Compound & Symmetry & Theory & Result & measured \\
\hline
cubic CoFe$_2$Pd & No. 225 & DFT-PBE & atomic volume 12.9 Å^3/atom & - \\
CaMgSe2 & R-3m & r²SCANh & calculated E$_{gap}$ 3.47 eV & - \\
orthorhombic Be$_2$MgO$_3$ & No. 36 & DFT-r2SCAN & calculated smallest direct gap 6.21 eV & - \\
RhNbO4 & Cmmm & DFT-r2SCAN & D$_{calc}$ 6.45 g/cm3; cohesive energy 5.90 eV/atom; D(E$_F$) 0.132 per eV per atom & - \\
KMnPO4·H2O & Pmn21 & r²SCAN+U+rVV10 & largest site-resolved magnetic moment 4.21 Bohr magnetons; J$_s$ 0.00 T; ferromagnetic stabilization energy relative to the lowest competing magnetic order -10 meV per magnetic atom & - \\
triclinic BiCdFO$_2$ & No. 2 & DFT-r2SCAN & rigidity modulus 18 GPa; E-modulus 47 GPa & - \\
orthorhombic F$_4$MgNa$_2$ & No. 65 & DFT-r2SCAN & net magnetic moment μ 0.00 μB per atom & - \\
Rb2MgHgBr6 & P4/m & DFT-r2SCAN & D$_{calc}$ 4.55 g/cm3; energy relative to the most stable decomposition products 39 meV atom⁻¹; cohesive energy 2.63 eV/atom & - \\
CuFeF5 & P-1 & DFT-HSE06 & calculated smallest direct gap 4.55 eV & - \\
trigonal AsF$_2$Zr$_2$ & No. 164 & r²SCAN+rVV10 & atomic volume 15.9 Å^3/atom & - \\
cubic CuLi$_2$Sb & No. 216 & HSEsol & net magnetic moment μ 0.00 μB per atom & - \\
tetragonal Fe$_3$Pt & No. 127 & DFT-r2SCAN & largest site-resolved magnetic moment 3.11 Bohr magnetons; J$_s$ 2.07 T; Fermi-level spin polarization magnitude 59 %; ferromagnetic stabilization energy relative to the lowest competing magnetic order 130 meV per magnetic atom & Fe3Pt (Cu3Au (L1_2) type, ordered, Pm-3m): saturation moment per atom = 2.2 μB (extrapolated to 0 K, magnetization); Fe3Pt (Cu3Au type, Pm-3m): ordered moment = 2.7 μB (for Fe, 4.2 K, atomically ordered) \\